DFT results

gaseous RhOI2 (name: diiodooxorhodium) was studied in binary-encounter-Bethe (BEB) theory on Hartree-Fock orbitals with an ωB97M-V threshold (remark: not checked against measurements; Hartree-Fock's electronic state may differ from DFT's), where its electron-impact total ionization cross section (TICS) at 10 eV equals 0.122 Å², its electron-impact total ionization cross section (TICS) at 12 eV equals 1.23 Å², its electron-impact total ionization cross section (TICS) at 15 eV equals 3.64 Å², its electron-impact total ionization cross section (TICS) at 20 eV equals 7.23 Å², its electron-impact total ionization cross section (TICS) at 30 eV equals 11.6 Å² and its electron-impact total ionization cross section (TICS) at 50 eV equals 14.7 Å². Within binary-encounter-Bethe (BEB) theory on Hartree-Fock orbitals with an ωB97M-V threshold, gaseous GeHCl (name: chlorogermylene) (remark: not checked against measurements) is found to have an electron-impact total ionization cross section (TICS) at 10 eV of 0.0754 Å², an electron-impact total ionization cross section (TICS) at 12 eV of 0.508 Å², an electron-impact total ionization cross section (TICS) at 15 eV of 1.66 Å², an electron-impact total ionization cross section (TICS) at 20 eV of 3.55 Å², an electron-impact total ionization cross section (TICS) at 30 eV of 5.86 Å² and an electron-impact total ionization cross section (TICS) at 50 eV of 7.31 Å². Within binary-encounter-Bethe (BEB) theory on Hartree-Fock orbitals with an ωB97M-V threshold, gaseous WOCl3 (name: trichlorooxotungsten) (remark: not checked against measurements; Hartree-Fock's electronic state may differ from DFT's) is found to have an electron-impact total ionization cross section (TICS) at 10 eV of 0.107 Å², an electron-impact total ionization cross section (TICS) at 12 eV of 0.262 Å², an electron-impact total ionization cross section (TICS) at 15 eV of 1.04 Å², an electron-impact total ionization cross section (TICS) at 20 eV of 4.17 Å², an electron-impact total ionization cross section (TICS) at 30 eV of 8.68 Å² and an electron-impact total ionization cross section (TICS) at 50 eV of 12.6 Å². Within binary-encounter-Bethe (BEB) theory on Hartree-Fock orbitals with an ωB97M-V threshold, gaseous Te(SH) (name: (sulfanyl)tellurium) (remark: not checked against measurements) is found to have an electron-impact total ionization cross section (TICS) at 10 eV of 0.470 Å², an electron-impact total ionization cross section (TICS) at 12 eV of 1.38 Å², an electron-impact total ionization cross section (TICS) at 15 eV of 3.09 Å², an electron-impact total ionization cross section (TICS) at 20 eV of 5.40 Å², an electron-impact total ionization cross section (TICS) at 30 eV of 7.99 Å² and an electron-impact total ionization cross section (TICS) at 50 eV of 9.38 Å². Within binary-encounter-Bethe (BEB) theory on Hartree-Fock orbitals with an ωB97M-V threshold, gaseous Ga(SiH3)3 (name: tris(silyl)gallium) (remark: not checked against measurements) is found to have an electron-impact total ionization cross section (TICS) at 10 eV of 0.437 Å², an electron-impact total ionization cross section (TICS) at 12 eV of 1.36 Å², an electron-impact total ionization cross section (TICS) at 15 eV of 3.65 Å², an electron-impact total ionization cross section (TICS) at 20 eV of 7.92 Å², an electron-impact total ionization cross section (TICS) at 30 eV of 13.4 Å² and an electron-impact total ionization cross section (TICS) at 50 eV of 16.6 Å². Within binary-encounter-Bethe (BEB) theory on Hartree-Fock orbitals with an ωB97M-V threshold, gaseous BCl2I (name: dichloroiodoborane) (remark: not checked against measurements) is found to have an electron-impact total ionization cross section (TICS) at 10 eV of 0.0141 Å², an electron-impact total ionization cross section (TICS) at 12 eV of 0.622 Å², an electron-impact total ionization cross section (TICS) at 15 eV of 2.23 Å², an electron-impact total ionization cross section (TICS) at 20 eV of 5.34 Å², an electron-impact total ionization cross section (TICS) at 30 eV of 9.31 Å² and an electron-impact total ionization cross section (TICS) at 50 eV of 12.1 Å². gaseous La(SH)3 (name: tris(sulfanyl)lanthanum) was studied in binary-encounter-Bethe (BEB) theory on Hartree-Fock orbitals with an ωB97M-V threshold (remark: not checked against measurements; Hartree-Fock's electronic state may differ from DFT's), where its electron-impact total ionization cross section (TICS) at 10 eV equals 0.0940 Å², its electron-impact total ionization cross section (TICS) at 12 eV equals 1.77 Å², its electron-impact total ionization cross section (TICS) at 15 eV equals 4.72 Å², its electron-impact total ionization cross section (TICS) at 20 eV equals 9.10 Å², its electron-impact total ionization cross section (TICS) at 30 eV equals 13.9 Å² and its electron-impact total ionization cross section (TICS) at 50 eV equals 17.2 Å². gaseous Nb(O)H2 (name: dihydridooxoniobium) was studied in binary-encounter-Bethe (BEB) theory on Hartree-Fock orbitals with an ωB97M-V threshold (remark: not checked against measurements; Hartree-Fock's electronic state may differ from DFT's), where its electron-impact total ionization cross section (TICS) at 10 eV equals 0.148 Å², its electron-impact total ionization cross section (TICS) at 12 eV equals 0.365 Å², its electron-impact total ionization cross section (TICS) at 15 eV equals 1.31 Å², its electron-impact total ionization cross section (TICS) at 20 eV equals 3.06 Å², its electron-impact total ionization cross section (TICS) at 30 eV equals 5.14 Å² and its electron-impact total ionization cross section (TICS) at 50 eV equals 6.63 Å². gaseous Ta(OEt)5 (name: pentaethoxotantalum) was studied in binary-encounter-Bethe (BEB) theory on Hartree-Fock orbitals with an ωB97M-V threshold (remark: not checked against measurements; Hartree-Fock's electronic state may differ from DFT's), where its electron-impact total ionization cross section (TICS) at 10 eV equals 0.100 Å², its electron-impact total ionization cross section (TICS) at 12 eV equals 0.602 Å², its electron-impact total ionization cross section (TICS) at 15 eV equals 3.07 Å², its electron-impact total ionization cross section (TICS) at 20 eV equals 10.5 Å², its electron-impact total ionization cross section (TICS) at 30 eV equals 22.8 Å² and its electron-impact total ionization cross section (TICS) at 50 eV equals 34.0 Å². gaseous GeH3(NEtMe) (name: (ethylmethylamino)germane) was studied in binary-encounter-Bethe (BEB) theory on Hartree-Fock orbitals with an ωB97M-V threshold (remark: not checked against measurements), where its electron-impact total ionization cross section (TICS) at 10 eV equals 0.319 Å², its electron-impact total ionization cross section (TICS) at 12 eV equals 0.671 Å², its electron-impact total ionization cross section (TICS) at 15 eV equals 1.99 Å², its electron-impact total ionization cross section (TICS) at 20 eV equals 5.27 Å², its electron-impact total ionization cross section (TICS) at 30 eV equals 10.2 Å² and its electron-impact total ionization cross section (TICS) at 50 eV equals 14.1 Å². Within binary-encounter-Bethe (BEB) theory on Hartree-Fock orbitals with an ωB97M-V threshold, gaseous WFCl4 (name: tetrachlorofluorotungsten) (remark: not checked against measurements; Hartree-Fock's electronic state may differ from DFT's) is found to have an electron-impact total ionization cross section (TICS) at 10 eV of 0.0576 Å², an electron-impact total ionization cross section (TICS) at 12 eV of 0.202 Å², an electron-impact total ionization cross section (TICS) at 15 eV of 1.34 Å², an electron-impact total ionization cross section (TICS) at 20 eV of 4.96 Å², an electron-impact total ionization cross section (TICS) at 30 eV of 10.3 Å² and an electron-impact total ionization cross section (TICS) at 50 eV of 14.9 Å². Within binary-encounter-Bethe (BEB) theory on Hartree-Fock orbitals with an ωB97M-V threshold, gaseous Ge(OMe)2 (name: dimethoxogermanium) (remark: not checked against measurements) is found to have an electron-impact total ionization cross section (TICS) at 10 eV of 0.0413 Å², an electron-impact total ionization cross section (TICS) at 12 eV of 0.370 Å², an electron-impact total ionization cross section (TICS) at 15 eV of 1.41 Å², an electron-impact total ionization cross section (TICS) at 20 eV of 3.67 Å², an electron-impact total ionization cross section (TICS) at 30 eV of 7.39 Å² and an electron-impact total ionization cross section (TICS) at 50 eV of 10.7 Å². gaseous Zn(OtBu)2 (name: bis(tert-butoxo)zinc) was studied in binary-encounter-Bethe (BEB) theory on Hartree-Fock orbitals with an ωB97M-V threshold (remark: not checked against measurements), where its electron-impact total ionization cross section (TICS) at 10 eV equals 0.134 Å², its electron-impact total ionization cross section (TICS) at 12 eV equals 0.644 Å², its electron-impact total ionization cross section (TICS) at 15 eV equals 2.31 Å², its electron-impact total ionization cross section (TICS) at 20 eV equals 7.62 Å², its electron-impact total ionization cross section (TICS) at 30 eV equals 16.1 Å² and its electron-impact total ionization cross section (TICS) at 50 eV equals 23.8 Å². gaseous RuF2(CO)4 (name: tetracarbonyldifluororuthenium) was studied in binary-encounter-Bethe (BEB) theory on Hartree-Fock orbitals with an ωB97M-V threshold (remark: not checked against measurements; Hartree-Fock's electronic state may differ from DFT's), where its electron-impact total ionization cross section (TICS) at 10 eV equals 0.0117 Å², its electron-impact total ionization cross section (TICS) at 12 eV equals 0.164 Å², its electron-impact total ionization cross section (TICS) at 15 eV equals 0.638 Å², its electron-impact total ionization cross section (TICS) at 20 eV equals 2.44 Å², its electron-impact total ionization cross section (TICS) at 30 eV equals 7.39 Å² and its electron-impact total ionization cross section (TICS) at 50 eV equals 12.7 Å². Within binary-encounter-Bethe (BEB) theory on Hartree-Fock orbitals with an ωB97M-V threshold, gaseous C6HF5 (name: pentafluorobenzene) (remark: not checked against measurements) is found to have an electron-impact total ionization cross section (TICS) at 10 eV of 0.0235 Å², an electron-impact total ionization cross section (TICS) at 12 eV of 0.398 Å², an electron-impact total ionization cross section (TICS) at 15 eV of 1.03 Å², an electron-impact total ionization cross section (TICS) at 20 eV of 2.35 Å², an electron-impact total ionization cross section (TICS) at 30 eV of 6.14 Å² and an electron-impact total ionization cross section (TICS) at 50 eV of 10.7 Å². gaseous Rh(OMe)3 (name: trimethoxorhodium) was studied in binary-encounter-Bethe (BEB) theory on Hartree-Fock orbitals with an ωB97M-V threshold (remark: not checked against measurements; Hartree-Fock's electronic state may differ from DFT's), where its electron-impact total ionization cross section (TICS) at 10 eV equals 0.160 Å², its electron-impact total ionization cross section (TICS) at 12 eV equals 0.464 Å², its electron-impact total ionization cross section (TICS) at 15 eV equals 1.66 Å², its electron-impact total ionization cross section (TICS) at 20 eV equals 4.71 Å², its electron-impact total ionization cross section (TICS) at 30 eV equals 10.2 Å² and its electron-impact total ionization cross section (TICS) at 50 eV equals 15.3 Å². Within binary-encounter-Bethe (BEB) theory on Hartree-Fock orbitals with an ωB97M-V threshold, gaseous WCl4Br (name: bromotetrachlorotungsten) (remark: not checked against measurements; its ionization threshold is unsure; Hartree-Fock's electronic state may differ from DFT's) is found to have an electron-impact total ionization cross section (TICS) at 10 eV of 0.0856 Å², an electron-impact total ionization cross section (TICS) at 12 eV of 0.284 Å², an electron-impact total ionization cross section (TICS) at 15 eV of 2.06 Å², an electron-impact total ionization cross section (TICS) at 20 eV of 6.86 Å², an electron-impact total ionization cross section (TICS) at 30 eV of 13.3 Å² and an electron-impact total ionization cross section (TICS) at 50 eV of 18.3 Å². gaseous GaMe2(SiCl3) (name: dimethyl(trichlorosilyl)gallium) was studied in binary-encounter-Bethe (BEB) theory on Hartree-Fock orbitals with an ωB97M-V threshold (remark: not checked against measurements), where its electron-impact total ionization cross section (TICS) at 10 eV equals 0.106 Å², its electron-impact total ionization cross section (TICS) at 12 eV equals 0.542 Å², its electron-impact total ionization cross section (TICS) at 15 eV equals 2.30 Å², its electron-impact total ionization cross section (TICS) at 20 eV equals 7.29 Å², its electron-impact total ionization cross section (TICS) at 30 eV equals 14.0 Å² and its electron-impact total ionization cross section (TICS) at 50 eV equals 19.4 Å². gaseous PMe (name: methylphosphorus) was studied in binary-encounter-Bethe (BEB) theory on Hartree-Fock orbitals with an ωB97M-V threshold (remark: not checked against measurements), where its electron-impact total ionization cross section (TICS) at 10 eV equals 0.286 Å², its electron-impact total ionization cross section (TICS) at 12 eV equals 0.842 Å², its electron-impact total ionization cross section (TICS) at 15 eV equals 1.79 Å², its electron-impact total ionization cross section (TICS) at 20 eV equals 3.38 Å², its electron-impact total ionization cross section (TICS) at 30 eV equals 5.47 Å² and its electron-impact total ionization cross section (TICS) at 50 eV equals 6.86 Å². gaseous GaH2(SiMe3) (name: dihydrido(trimethylsilyl)gallium) was studied in binary-encounter-Bethe (BEB) theory on Hartree-Fock orbitals with an ωB97M-V threshold (remark: not checked against measurements), where its electron-impact total ionization cross section (TICS) at 10 eV equals 0.252 Å², its electron-impact total ionization cross section (TICS) at 12 eV equals 0.834 Å², its electron-impact total ionization cross section (TICS) at 15 eV equals 2.40 Å², its electron-impact total ionization cross section (TICS) at 20 eV equals 6.27 Å², its electron-impact total ionization cross section (TICS) at 30 eV equals 11.4 Å² and its electron-impact total ionization cross section (TICS) at 50 eV equals 15.4 Å². gaseous SiH(NHMe) (name: hydrido(methylamido)silicon) was studied in binary-encounter-Bethe (BEB) theory on Hartree-Fock orbitals with an ωB97M-V threshold (remark: not checked against measurements), where its electron-impact total ionization cross section (TICS) at 10 eV equals 0.394 Å², its electron-impact total ionization cross section (TICS) at 12 eV equals 1.08 Å², its electron-impact total ionization cross section (TICS) at 15 eV equals 2.18 Å², its electron-impact total ionization cross section (TICS) at 20 eV equals 4.16 Å², its electron-impact total ionization cross section (TICS) at 30 eV equals 6.90 Å² and its electron-impact total ionization cross section (TICS) at 50 eV equals 8.86 Å². Within binary-encounter-Bethe (BEB) theory on Hartree-Fock orbitals with an ωB97M-V threshold, gaseous RuH2(CO)3 (name: tricarbonyldihydridoruthenium) (remark: not checked against measurements; Hartree-Fock's electronic state may differ from DFT's) is found to have an electron-impact total ionization cross section (TICS) at 10 eV of 0.116 Å², an electron-impact total ionization cross section (TICS) at 12 eV of 0.541 Å², an electron-impact total ionization cross section (TICS) at 15 eV of 1.72 Å², an electron-impact total ionization cross section (TICS) at 20 eV of 3.87 Å², an electron-impact total ionization cross section (TICS) at 30 eV of 8.10 Å² and an electron-impact total ionization cross section (TICS) at 50 eV of 12.0 Å². gaseous BF(NH2)2 (name: diaminofluoroborane) was studied in binary-encounter-Bethe (BEB) theory on Hartree-Fock orbitals with an ωB97M-V threshold (remark: not checked against measurements), where its electron-impact total ionization cross section (TICS) at 10 eV equals 0.0247 Å², its electron-impact total ionization cross section (TICS) at 12 eV equals 0.263 Å², its electron-impact total ionization cross section (TICS) at 15 eV equals 0.763 Å², its electron-impact total ionization cross section (TICS) at 20 eV equals 1.86 Å², its electron-impact total ionization cross section (TICS) at 30 eV equals 4.16 Å² and its electron-impact total ionization cross section (TICS) at 50 eV equals 6.44 Å². gaseous SnCl2(OEt) (name: dichloro(ethoxo)tin) was studied in binary-encounter-Bethe (BEB) theory on Hartree-Fock orbitals with an ωB97M-V threshold (remark: not checked against measurements), where its electron-impact total ionization cross section (TICS) at 10 eV equals 0.0841 Å², its electron-impact total ionization cross section (TICS) at 12 eV equals 0.282 Å², its electron-impact total ionization cross section (TICS) at 15 eV equals 1.70 Å², its electron-impact total ionization cross section (TICS) at 20 eV equals 5.34 Å², its electron-impact total ionization cross section (TICS) at 30 eV equals 10.6 Å² and its electron-impact total ionization cross section (TICS) at 50 eV equals 14.9 Å².